DFT results

1. rocksalt lead(II) selenide, interstitial Al (Al_i), with chemical potentials relative to the elements of 0 eV for Al: r2SCAN+rVV10 with HSE06 band edges + a hydrogenic model with r2SCAN's band mass (remark: a lower state may be missing; not checked against measurements) defect formation energy at the valence band maximum (q = +2) -0.16 eV, defect formation energy at the valence band maximum (q = +1) 0.55 eV, defect formation energy at the valence band maximum (q = 0) 1.27 eV
2. tetragonal barium titanium oxide in #99, K dopant on a Ba site (K_Ba), in the growth that favours it most, with chemical potentials relative to the elements of -2.27 eV for K and -5.61 eV for Ba: r2SCAN with HSE06 band edges (remark: the perfect host is probably unstable at 0 K; not checked against measurements) defect formation energy at the valence band maximum (q = +1) 1.24 eV
3. cubic ordered Mg0.25Zn0.75Se in #215, P dopant on a Mg site (P_Mg), an ordered alloy, in the growth that favours it most, with chemical potentials relative to the elements of 0 eV for P and -2.59 eV for Mg: r2SCAN with HSE06 band edges (remark: a lower state may be missing; not checked against measurements) defect formation energy at the valence band maximum (q = -3) 10.49 eV
4. rhombohedral Bi2Te3 in R-3m, I on Te's site, on the 3a site with 6 Bi neighbours at a mean 3.27 Å, in the growth that favours it most, with chemical potentials relative to the elements of -1.06 eV for I and -0.45 eV for Te: r2SCAN+rVV10 with HSE06 band edges + a hydrogenic model with r2SCAN's band mass (remark: not checked against measurements) defect formation energy at the valence band maximum (q = 0) 0.85 eV
5. 2H-MoTe2 in P63/mmc, Cr on Mo's site, in the growth that favours it most, with chemical potentials relative to the elements of -1.16 eV for Cr and -0.92 eV for Mo: r2SCAN+rVV10 with HSE06 band edges (remark: not checked against measurements) defect formation energy at the valence band maximum (q = -1) 1.87 eV, defect formation energy at the valence band maximum (q = -2) 3.07 eV
6. cubic ordered Mg0.125Zn0.875Se in #216, Li dopant on a Zn site (Li_Zn), an ordered alloy, on the 4b site with 4 Se neighbours at a mean 2.47 Å, in the growth that favours it most, with chemical potentials relative to the elements of -2.13 eV for Li and -1.67 eV for Zn: r2SCAN with HSE06 band edges + a hydrogenic model with r2SCAN's band mass (remark: not checked against measurements) defect formation energy at the valence band maximum (q = 0) 1.16 eV
7. hafnon (hafnium orthosilicate), Nb dopant on a Si site (Nb_Si), with the pure elements as reservoirs: HSE06 (remark: an unsure finite-size correction; a hybrid suits this metal reservoir poorly; not checked against measurements) defect formation energy at the valence band maximum (q = -5) 35.86 eV
8. cubic ordered ZnSe0.25S0.75 in #215, Br dopant on a S site (Br_S), an ordered alloy, in the growth that favours it most, with chemical potentials relative to the elements of -1.57 eV for Br and -1.97 eV for S: r2SCAN with HSE06 band edges + a hydrogenic model with r2SCAN's band mass (remark: not checked against measurements) defect formation energy at the valence band maximum (q = 0) 1.63 eV
9. magnesium aluminum oxide spinel, W dopant on an Al site (W_Al), with the pure elements as reservoirs: HSE06 (remark: a hybrid suits this metal reservoir poorly; not checked against measurements) defect formation energy at the valence band maximum (q = -1) 12.55 eV
10. BiSbTe3 in P2/m, Re on Sb's site, an ordered alloy, in the growth that favours it most, with chemical potentials relative to the elements of -0.07 eV for Re and 0 eV for Sb: r2SCAN+rVV10 with HSE06 band edges (remark: an unsure finite-size correction; the defect may not keep this charge in a larger cell; not checked against measurements) defect formation energy at the valence band maximum (q = +3) 2.11 eV, defect formation energy at the valence band maximum (q = +2) 1.87 eV
11. B4C in Cm, interstitial P, in the growth that favours it most, with chemical potentials relative to the elements of -1.33 eV for P: r2SCAN with HSE06 band edges (remark: a lower state may be missing; not checked against measurements) defect formation energy at the valence band maximum (q = +1) 6.66 eV
12. rhombohedral indium(II) selenide, interstitial Cr (Cr_i), in the growth that favours it most, with chemical potentials relative to the elements of -0.2 eV for Cr: r2SCAN+rVV10 with HSE06 band edges (remark: a lower state may be missing; not checked against measurements) defect formation energy at the valence band maximum (q = +2) 0.28 eV, defect formation energy at the valence band maximum (q = +1) 0.51 eV, E_form (E_F at midgap) 1.09 eV
13. rhombohedral Bi2Se3 in R-3m, Ta on Bi's site, in the growth that favours it most, with chemical potentials relative to the elements of -1.35 eV for Ta and 0 eV for Bi: r2SCAN+rVV10 with HSE06 band edges (remark: not checked against measurements) defect formation energy at the valence band maximum (q = +2) -0.46 eV, E_form (E_F at midgap) 0.35 eV
14. monoclinic tungstic oxide in #14, Ce dopant on a W site (Ce_W), in the growth that favours it most, with chemical potentials relative to the elements of -8.97 eV for Ce and -5.96 eV for W: r2SCAN with HSE06 band edges (remark: not checked against measurements) defect formation energy at the valence band maximum (q = +2) 1.93 eV, defect formation energy at the valence band maximum (q = +1) 3.12 eV, defect formation energy at the valence band maximum (q = 0) 4.18 eV, defect formation energy at the valence band maximum (q = -1) 5.97 eV, defect formation energy at the valence band maximum (q = -2) 7.01 eV, E_form (E_F at midgap) 3.90 eV
15. rhombohedral perovskite lanthanum aluminum oxide, Si dopant on an O site (Si_O), in the growth that favours it most, with chemical potentials relative to the elements of -0.15 eV for Si and -5.33 eV for O: r2SCAN with HSE06 band edges (remark: not converged with the cell's size; not checked against measurements) defect formation energy at the valence band maximum (q = -2) 15.76 eV
16. 1T-hafnium disulphide in #164, interstitial Ti (Ti_i), in the growth that favours it most, with chemical potentials relative to the elements of -1.56 eV for Ti: r2SCAN+rVV10 with HSE06 band edges (remark: a lower state may be missing; not checked against measurements) defect formation energy at the valence band maximum (q = +3) -3.61 eV, defect formation energy at the valence band maximum (q = +2) -2.71 eV, defect formation energy at the valence band maximum (q = +1) -1.24 eV, E_form (E_F at midgap) -0.86 eV